AlInCu2Te4 (space group I-4, tetragonal), point defect N_Te, growth conditions most conducive to defect formation
functional: r²SCAN+rVV10 with HSE06 band edges
formation energy with Fermi level in mid gap: 3.11 eV